DFT results

Compound; Space group; Method; Volume [Å³ per atom]
Hf3Cu4Si4; Immm; DFT-r2SCAN; 14.5
BaAu₂In; Pnma; DFT-r2SCAN; 26.9